Computed values

When an ordered monolayer of the thiol C18H38S (R-SH → RS* + H*, R = octadecyl, H* on a surface anion) on bare La2O3(0001) in its hexagonal polymorph (2.99 molecules per nm², 2 per cell) is calculated with r²SCAN+rVV10 on rev-vdW-DF2 geometries (remark: not checked against measurements; includes a rearrangement of the surface), the reaction energy per molecule relative to the uncoated surface and gas-phase molecules (negative = favorable) is -2.76 eV.
We ran r²SCAN + T-matrix and Boltzmann transport on the Li_Ga defect in hexagonal gallium(III) nitride (neutral, 2 unpaired electrons, 1e20 defects/cm³) (remark: this method missed its lab check; leaves out scattering by the defect's spin or reorientation; the change in the bonds probably reaches beyond the atoms calculated; sensitive to a small gap between the defect's levels) and found that its mode-averaged phonon scattering rate at 1 THz due solely to defect-induced mass disorder is 0.035 ns⁻¹, its mode-averaged phonon scattering rate at 1.5 THz due solely to defect-induced mass disorder is 0.17 ns⁻¹, its mode-averaged phonon scattering rate at 2 THz due solely to defect-induced mass disorder is 0.51 ns⁻¹, its mode-averaged phonon scattering rate at 3 THz due solely to defect-induced mass disorder is 2.3 ns⁻¹, its mode-averaged phonon scattering rate at 4 THz due solely to defect-induced mass disorder is 7.1 ns⁻¹ and its mode-averaged phonon scattering rate at 6 THz due solely to defect-induced mass disorder is 45 ns⁻¹.
When Sn on Hf's site next to Ti on Hf's site in monoclinic HfO2 (P21/c) (charge -1, spin 1/2, about C1 symmetry, nucleus: O with 3 Hf at 2.11 to 2.22 Å and 1 Ti at 2.19 Å, 2.19 Å from the atom with the most spin) is calculated with r²SCAN on HSE06 geometries (remark: the sign means little, as η is near 1), the eQV_zz/h at the ¹⁷O nucleus is 0.66 MHz.
When the reaction Ni(iPr-amd)2* → Ni(CH3CH(CH3)NC(CH3)NC(CH3)CH3)(iPr-amd)* + H* on Al/Ni-terminated NiAl(110) precovered with 0.6 iPr-amd per nm² (1.64 nm² cell, iPr-amd: N,N'-diisopropylacetamidinate) is calculated with harmonic transition-state theory on r²SCAN+rVV10//rev-vdW-DF2 (remark: the same calculation in rev-vdW-DF2 missed its lab check on clean surfaces' barriers; the layer rearranges into a higher form than its reference, and a lower one may exist; may be too fast, as any rise to the separated fragments isn't counted), the 200 °C forward rate constant, log10(k/s⁻¹) is 0.9, the 300 °C forward rate constant, log10(k/s⁻¹) is 3.1 and the 400 °C forward rate constant, log10(k/s⁻¹) is 4.6.
We ran PBEsol on the band of the C-H stretch of CH bonded to two C and Ru (the higher in wavenumber of 2 such; one mode per cell) at the reacting site after the step Ru(chd)(CO)3 → Ru(chd)(CO)2* + CO (chd = 1,3-cyclohexadiene) on hydroxylated (0001) surface of α-Al2O3 at a bridging OH coverage of 15.3 nm⁻² (1.4 nm² cell) (remark: the product may have lower forms) and found that its d_avg of the bonds involved in the stretching mode is 1.095 Å.
We ran transition-state theory with Eckart tunneling on ωB97M-V//ωB97X-D3(BJ) on the gas-phase protolysis of the Ru–Cp bond in Ru(C2H5)Cp(CO)2 by PH3, giving Ru(C2H5)(PH2)(CO)2 + CpH (remark: this method missed its lab check on rates) and found that its log10 per-collision reaction probability (HPL, 100 °C) is -26.9, its log10 per-collision reaction probability (HPL, 200 °C) is -22.2, its log10 per-collision reaction probability (HPL, 300 °C) is -19.1 and its log10 per-collision reaction probability (HPL, 400 °C) is -16.9.
When an In atom (with a share of the trapped electrons; neighbours O at 2.06, 2.24, 2.24 and 2.38 Å; nearest metal In at 3.19 Å; 3.72 Å from the defect) at interstitial H (charge -1; as a hydroxyl; nearest metals In at 2.6 Å, In at 2.7 Å, In at 2.7 Å, In at 2.8 Å and In at 2.9 Å) in amorphous In2O3 is calculated with LAK on r²SCAN geometries (remark: such values missed their lab check, which had only other elements; a learned potential made the glass; it may ionize in a larger cell; metals trap two of the electrons, and in HSE06 such forms are almost never as stable as charge +1; includes a lasting rearrangement of the glass), the ¹¹⁵In NMR quadrupolar coupling parameter C_Q is -304 MHz and the asymmetry parameter η of the electric field gradient tensor is 0.33.
We ran r²SCAN+rVV10 on a shorted capacitor of polar (Pca21) Hf0.5Zr0.5O2 (001) on Ti-ended TiN(111) and under Au(111) (8 cation planes thick, ordered alloy, rock-salt TiN and fcc Au strained to fit the film, abrupt single-domain model, polarization counted from cubic fluorite, polarized away from the top interface, planes counted from the interface that the polarization points away from) (remark: not checked against measurements; the film became distorted at an interface) and found that its out-of-plane component of the cation–anion relative polar displacement for cation layer 2 is 0.26 Å, its out-of-plane component of the cation–anion relative polar displacement for cation layer 3 is 0.18 Å, its out-of-plane component of the cation–anion relative polar displacement for cation layer 4 is 0.20 Å, its out-of-plane component of the cation–anion relative polar displacement for cation layer 5 is 0.20 Å, its out-of-plane component of the cation–anion relative polar displacement for cation layer 6 is 0.20 Å and its out-of-plane component of the cation–anion relative polar displacement for cation layer 7 is 0.13 Å.
When Si-site Ni impurity at the Lomer edge dislocation with C core in silicon carbide (F-43m, No. 216) (Burgers vector 1/2⟨110⟩, line along ⟨110⟩, glide plane (001), core structure: 5/7 ring, one defect per 12.3 Å of line) is calculated with dielectric-dependent r²SCAN hybrid on r²SCAN geometries (remark: the same calculation in r2SCAN missed its lab check in Si; the crystal between the cell's cores is strongly sheared), the E_b to the dislocation (q = -1, E_b > 0 attractive) is 1.13 eV.
We ran HSE06 on r²SCAN geometries on an O atom (neighbours Zn at 1.94 Å (which has 3 O), Zn at 1.97 Å (4 O), Zn at 2.04 Å (4 O), In at 2.14 Å (5 O); 2.63 Å from the defect) at interstitial H (charge -1; as H on metal; nearest metals Zn at 1.6 Å, Zn at 1.6 Å, Zn at 2.6 Å, Zn at 2.7 Å and Zn at 2.9 Å) in amorphous In-Zn-O with In:Zn = 1:5 (remark: such values missed their lab check; a learned potential made the glass; the structure isn't a minimum in HSE06; usually not the lowest form at this charge; includes a lasting rearrangement of the glass) and found that its ¹⁷O quadrupole coupling C_Q (eQV_zz/h) is -2.01 MHz and its asymmetry parameter η of the electric field gradient tensor is 0.52.
We ran LDA on r²SCAN+rVV10 geometries on a free-standing Hf0.5Zr0.5O2 slab (parent phase: monoclinic P21/c, orientation: (-111), cation layers: 6) (Hf and Zr in alternate planes, with 2 H2O taken up on each face, doped with 1 Ge for Hf per 44 Å² cell, dopants in the second cation layer at the face with the higher vacuum level before doping) (remark: not checked against measurements) and found that its solution energy E_sol of Ge from rutile-type GeO2, with release of monoclinic HfO2 is 0.937 eV per Ge.
When Rh(acac)(cod) adsorbed on Rh(211) precovered with 7.9 NH per nm² (1.78 nm² cell, acac: acetylacetonate, cod: 1,5-cyclooctadiene) is calculated with optB88-vdW//rev-vdW-DF2 (remark: the same calculation in rev-vdW-DF2 missed its lab check on clean surfaces), the adsorption energy E_ads (negative = bound) is -1.64 eV.